Calculated properties

CCSD(T)//ωB97X-D3(BJ) gives the gas-phase dissociation MoMeCl4 → MoMeCl3 + Cl (remark: not checked against measurements; some of this molecule's thresholds have a large triples correction) a bond dissociation energy at 0 K of 2.14 eV.

r2SCAN-D4//ωB97X-D3(BJ) gives the gas-phase dissociation NHSiMe3 → (CH3)2SiNH + CH3 (parent molecule: trimethylsilylaminyl radical) (remark: not checked against measurements) a bond dissociation energy at 0 K of 1.76 eV.

B2GP-PLYP-D3(BJ)//ωB97X-D3(BJ) gives the unimolecular decomposition of PtCl2(CO)(g) to PtCl(CO)(g) and Cl(g) (remark: not checked against measurements) a bond dissociation energy at 0 K of 2.54 eV.

PBE0-D3(BJ)//ωB97X-D3(BJ) gives the gas-phase dissociation Ru(MeCp)2 → Ru(MeCp) + MeCp (remark: not checked against measurements) a bond dissociation energy at 0 K of 5.83 eV.

PBE0-D3(BJ)//ωB97X-D3(BJ) predicts that the gas-phase dissociation RuO4 → RuO3 + O (remark: not checked against measurements) has a bond dissociation energy at 0 K of 3.77 eV.

ωB97M-V//ωB97X-D3(BJ) predicts that the gas-phase dissociation dmae → (CH3)2NCH2CH2 + O (parent molecule: 2-dimethylaminoethoxyl radical) (remark: not checked against measurements) has a bond dissociation energy at 0 K of 4.05 eV.

B2GP-PLYP-D3(BJ)//ωB97X-D3(BJ) predicts that the gas-phase dissociation ReH4 → ReH3 + H (remark: not checked against measurements; a ground state's spin is unsure) has a bond dissociation energy at 0 K of 2.80 eV.

B2GP-PLYP-D3(BJ)//ωB97X-D3(BJ) predicts that the gas-phase dissociation CHF2Br → CF2Br + H (remark: not checked against measurements) has a bond dissociation energy at 0 K of 4.17 eV.

ωB97M-V//ωB97X-D3(BJ) predicts that the gas-phase dissociation IrH(chd) → IrH + chd (chd: 1,3-cyclohexadiene) (remark: not checked against measurements) has a bond dissociation energy at 0 K of 2.87 eV.

PBE0-D3(BJ)//ωB97X-D3(BJ) predicts that the gas-phase dissociation GeH2(NMe2)2 → GeH(NMe2)2 + H (remark: not checked against measurements) has a bond dissociation energy at 0 K of 3.25 eV.

r2SCAN-D4//ωB97X-D3(BJ) gives bond scission in a free SiH(OH)2 molecule to form SiH(OH) and OH (remark: not checked against measurements) a bond dissociation energy at 0 K of 4.15 eV.

ωB97M-V//ωB97X-D3(BJ) gives the gas-phase dissociation Si(NC4H8) → Si + NC4H8 (ligand: pyrrolidino) (remark: not checked against measurements) a bond dissociation energy at 0 K of 3.88 eV.

CCSD(T)//ωB97X-D3(BJ) predicts that bond scission in a free TaF2(OH) molecule to form TaF2 and OH (remark: not checked against measurements; a ground state's spin is unsure) has a bond dissociation energy at 0 K of 5.60 eV.

B2GP-PLYP-D3(BJ)//ωB97X-D3(BJ) predicts that the gas-phase dissociation GaMe(iPr) → GaMe + iPr (remark: not checked against measurements) has a bond dissociation energy at 0 K of 1.04 eV.

PBE0-D3(BJ)//ωB97X-D3(BJ) predicts that the splitting of LiH(g) into atomic lithium and atomic hydrogen (remark: not checked against measurements) has a bond dissociation energy at 0 K of 2.17 eV.

PBE0-D3(BJ)//ωB97X-D3(BJ) gives the unimolecular decomposition of HfCl2(OH)(g) to HfCl(OH)(g) and Cl(g) (remark: not checked against measurements; the spin-orbit correction may lower a closed shell slightly too much) a bond dissociation energy at 0 K of 5.31 eV.

ωB97M-V//ωB97X-D3(BJ) gives the unimolecular decomposition of HfH2Cl2(g) to HfHCl2(g) and H(g) (remark: not checked against measurements) a bond dissociation energy at 0 K of 3.32 eV.

PBE0-D3(BJ)//ωB97X-D3(BJ) gives the gas-phase dissociation V(O)H3 → V(O)H2 + H (remark: not checked against measurements) a bond dissociation energy at 0 K of 1.95 eV.

ωB97M-V//ωB97X-D3(BJ) predicts that the gas-phase dissociation Rh(MeCp)(CO) → Rh(MeCp) + CO (remark: not checked against measurements; far from the other functionals; a ground state's spin is unsure) has a bond dissociation energy at 0 K of 1.79 eV.

r2SCAN-D4//ωB97X-D3(BJ) gives the gas-phase dissociation Se(OH)(OMe) → Se(OMe) + OH (remark: not checked against measurements) a bond dissociation energy at 0 K of 2.78 eV.

r2SCAN-D4//ωB97X-D3(BJ) predicts that the unimolecular decomposition of AsClBr(g) to AsBr(g) and Cl(g) (remark: not checked against measurements) has a bond dissociation energy at 0 K of 3.21 eV.

ωB97M-V//ωB97X-D3(BJ) predicts that the gas-phase dissociation GeH(NH2) → Ge(NH2) + H (remark: not checked against measurements) has a bond dissociation energy at 0 K of 2.92 eV.

PBE0-D3(BJ)//ωB97X-D3(BJ) gives the unimolecular decomposition of V(O)H3(g) to VH3(g) and O(g) (remark: not checked against measurements) a bond dissociation energy at 0 K of 5.85 eV.

r2SCAN-D4//ωB97X-D3(BJ) gives the gas-phase dissociation IrMe(CO)3 → Ir(CO)3 + CH3 (remark: not checked against measurements) a bond dissociation energy at 0 K of 2.56 eV.

CCSD(T)//ωB97X-D3(BJ) gives the gas-phase dissociation AuBr3 → AuBr2 + Br (remark: not checked against measurements; includes a large, rough spin-orbit shift) a bond dissociation energy at 0 K of 0.93 eV.

r2SCAN-D4//ωB97X-D3(BJ) predicts that the gas-phase dissociation HfCp2(NH2) → HfCp2 + NH2 (remark: not checked against measurements; a ground state's spin is unsure) has a bond dissociation energy at 0 K of 4.42 eV.

r2SCAN-D4//ωB97X-D3(BJ) predicts that the gas-phase dissociation W(CO)4(NCMe) → W(CO)4 + MeCN (NCMe: acetonitrile) (remark: not checked against measurements) has a bond dissociation energy at 0 K of 1.71 eV.

r2SCAN-D4//ωB97X-D3(BJ) predicts that the gas-phase dissociation ZnCl2(py) → ZnCl2 + pyridine (py: pyridine) (remark: not checked against measurements) has a bond dissociation energy at 0 K of 1.13 eV.

CCSD(T)//ωB97X-D3(BJ) predicts that the splitting of CdI(g) into atomic cadmium and atomic iodine (remark: not checked against measurements) has a bond dissociation energy at 0 K of 0.86 eV.

CCSD(T)//ωB97X-D3(BJ) gives the gas-phase dissociation Cu(OH) → Cu + OH (remark: not checked against measurements) a bond dissociation energy at 0 K of 3.24 eV.

r2SCAN-D4//ωB97X-D3(BJ) predicts that the gas-phase dissociation CF3CHFCF3 → i-C3F7 + H (parent molecule: 1,1,1,2,3,3,3-heptafluoropropane) (remark: not checked against measurements) has a bond dissociation energy at 0 K of 4.08 eV.

ωB97M-V//ωB97X-D3(BJ) gives the splitting of CuI(g) into atomic copper and atomic iodine (remark: not checked against measurements; includes a large, rough spin-orbit shift) a bond dissociation energy at 0 K of 2.78 eV.